With DFT (r2SCAN), we obtain for NpSrCs2O6 (Fm-3m, No. 225) a net moment of 0.10 μB per atom.

Calculations on SnAgCu2 (Fm-3m, No. 225) with DFT (r2SCAN) yield a shear modulus of 24.7 GPa, a Young's modulus of 69.1 GPa, a Poisson ratio of 0.40, a density of 9.39 g/cm³, a hydrostatic bulk modulus of 111 GPa and a universal anisotropy index of 11.

Calculations on Ba3Se2S (P-3m1, No. 164) with r2SCAN+rVV10 yield a shear modulus of 24.5 GPa, a Young's modulus of 61.6 GPa, a Poisson ratio of 0.26, a density of 4.77 g/cm³, a hydrostatic bulk modulus of 42.5 GPa and a universal anisotropy index of 1.1.

Calculations on RhNiVNb (Pmmm, No. 47) with DFT (r2SCAN) yield a largest spin moment within a sphere of 1.05 μB.

Calculations on ZnIrRhSc (F-43m, No. 216) with DFT (r2SCAN) yield a plasma frequency of 6.14 eV, a rms Fermi velocity of 6.97 ×10⁵ m/s and a resistivity times mean free path of 9.37 ×10⁻¹⁶ Ω m².

Calculations on Al2InZr (P4/mmm, No. 123) with DFT (r2SCAN) yield a resistivity times mean free path along worst axis of 10.3 ×10⁻¹⁶ Ω m².

With DFT (r2SCAN), we obtain for GaInCa2S5 (Cmc21, No. 36) a bulk modulus of 51 GPa.

Calculations on Ti4FeRh5 (P4/mmm) with DFT (r2SCAN) yield an electrons per atom (filled shells, Ti 3d) of 2.7, a band centre from the Fermi level (filled shells, Ti 3d) of -2.85 eV, an electrons per atom (filled shells, Fe 3d) of 6.5, a band centre from the Fermi level (filled shells, Fe 3d) of -3.44 eV, an electrons per atom (filled shells, Rh 4d) of 8.3 and a band centre from the Fermi level (filled shells, Rh 4d) of -3.47 eV.

With r2SCAN+rVV10, we obtain for CsBiCdI6 (P312) a quadrupole coupling size (I) of 531 MHz and a highest NQR line (I) of 147 MHz.

With DFT (r2SCAN), we obtain for Fe2LaGeSi (I4mm, No. 107) a shear modulus of 58.5 GPa, a Young's modulus of 148 GPa, a Poisson ratio of 0.27, a density of 6.58 g/cm³, a hydrostatic bulk modulus of 105 GPa and a universal anisotropy index of 0.16.

With DFT (r2SCAN), we obtain for TmPO4 (I41/amd, No. 141) a nearest neighbours (P–O) of 1.54 Å and a nearest neighbours (Tm–O) of 2.26 Å.

With r2SCAN+U, we obtain for post-perovskite NiNaF3 a net moment of 0.00 μB per atom. Experimentally, NiNaF3 (phase not stated) has a saturation moment per atom of 0.0118 μB (in a saturating field, 77 K, weak ferromagnetic moment of canted antiferromagnet).

With hybrid DFT (HSE06), we obtain for K6Br5Cl (C2/m) a calculated least direct gap of 5.76 eV, a calculated band gap with spin-orbit coupling of 5.59 eV and a calculated least direct gap with spin-orbit coupling of 5.59 eV.

Calculations on Cu2Zn3As4O16 (P1, No. 1) with hybrid DFT (HSE06) yield a calculated band gap of 2.09 eV.

With r2SCAN+SOC, we obtain for In2LiKBr8 (I-4m2, No. 119) a valence spin splitting of 4 meV, a valence spin splitting coefficient α of 0.05 eV Å and a conduction spin splitting of 0.00 meV.

With r2SCAN+U, we obtain for CoCuLa2O6 (P21/c, No. 14) an electron density of states mass of 2.3 m_e, an effective density of conduction states at 300 K of 8.5e+19 per cm³, a distance to the next conduction band of its spin of 0.00 eV, a distance to the conduction bottom of the other spin of 0.35 eV, a hole mass of 0.63 m_e and a hole density of states mass of 1.1 m_e.

With DFT (r2SCAN), we obtain for PtPd2Cr (P4/mmm, No. 123) a plasma frequency of 5.17 eV, a rms Fermi velocity of 3.51 ×10⁵ m/s, a resistivity times mean free path of 7.38 ×10⁻¹⁶ Ω m², a lowest plasma frequency of 5.06 eV, a highest plasma frequency of 5.38 eV and a resistivity times mean free path along best axis of 6.70 ×10⁻¹⁶ Ω m².

With r2SCAN+rVV10, we obtain for PbTl2Rb2Cl6 (C2/m, No. 12) an energy of formation of -1.63 eV per atom.

Calculations on SnAl2Se4 (Cccm, No. 66) with r2SCAN+rVV10 yield an electron density of states mass of 0.93 m_e, an effective density of conduction states at 300 K of 2.2e+19 per cm³, a distance to the next conduction band of 0.10 eV, a hole mass of 0.57 m_e, a hole density of states mass of 0.90 m_e and an effective density of valence states at 300 K of 2.2e+19 per cm³.

With r2SCAN shifted to the HSE06 gap, we obtain for Ca2BN2F (Pnma, No. 62) an onset of direct absorption at 1 per μm of 4.71 eV, a calculated onset above band gap of 0.58 eV, an onset of direct absorption at 10 per μm of 4.91 eV, a direct absorption at 589 nm of 0.00 per μm and an efficiency of an ideal solar cell 0.5 μm thick by direct absorption of 0.0 %.

With r2SCAN+rVV10, we obtain for VS2Cl2 (C2/m, No. 12) an electrons per atom (filled shells, V 3d) of 3.7, a band centre from the valence band top (filled shells, V 3d) of -2.02 eV, an electrons per atom (filled shells, S 3p) of 4.1, an electrons per atom (filled shells, Cl 3p) of 5.4 and a band centre from the valence band top (filled shells, Cl 3p) of -2.89 eV.

Calculations on GaPt2La2 (C2/c, No. 15) with DFT (r2SCAN) yield a permittivity at 633 nm (ε1) of -6.0 and a permittivity at 633 nm (ε2) of 19.

Calculations on RbLi2SbS4 (I-42m) with r2SCAN+rVV10 shifted to the HSE06 gap yield an onset of direct absorption at 1 per μm of 3.78 eV, a calculated onset above band gap of 0.49 eV, an onset of direct absorption at 10 per μm of 3.93 eV, a direct absorption at 589 nm of 0.00 per μm and an efficiency of an ideal solar cell 0.5 μm thick by direct absorption of 0.5 %.

Calculations on Sn3Ni2Y2 (Cmcm, No. 63) with DFT (r2SCAN) yield an energy of formation of -0.58 eV per atom.